DFT results

According to DFT (LDA), MoW<sub>3</sub>S<sub>4</sub>O<sub>4</sub> [Cm, no. 8] has a hole mass (harmonic mean over directions) of 0.515 m_e.

At the LAK level, Li3Cl2I [I4/mmm] shows a hole mass (harmonic mean over directions) of 0.665 m_e.

At the TASK level, Mg3ZnS3Se [Pmm2] (remark: doubtful) shows a hole mass (harmonic mean over directions) of 0.790 m_e.

According to DFT (LDA), a two-dimensional structure of HfSSe [P2/m, no. 10] (2 layers) has a hole mass (harmonic mean over directions) of 0.176 m_e.

At the DFT-PBE level, Mo<sub>2</sub>W<sub>2</sub>SeTe<sub>7</sub> [Pm, no. 6] shows a hole mass (harmonic mean over directions) of 1.489 m_e.

At the DFT (LDA) level, a two-dimensional structure of ordered In<sub>0.5</sub>Ga<sub>0.5</sub>Se [P3m1, no. 156] (1 layer) shows a hole mass (harmonic mean over directions) of 0.319 m_e.

According to DFT-PBE, Li4Ge4Ta3NbO20 [Pm] has a hole mass (harmonic mean over directions) of 2.634 m_e and an energy of mixing from LiGeNbO5 and LiGeTaO5 in the Pnma structure of 0.477 meV/atom.

According to r2SCAN+D3(BJ), a two-dimensional structure of ordered GaSe<sub>0.5</sub>S<sub>0.5</sub> [P6<sub>3</sub>mc, no. 186] (1 layer) has a hole mass (harmonic mean over directions) of 3.129 m_e.